DFT results

r²SCAN run on Σ83 (735)[11-2] symmetric tilt grain boundary in fcc Ag finished: shortest silver-silver distance = 2.68 Å